Computed values

With LDA+U, we obtain for ordered PbZr0.5Ti0.5O3 [R3m] (remark: doubtful: it includes the strain energy of another functional's geometry) a relative energy E_rel (reference: Amm2 structure) of -19.63 meV/atom.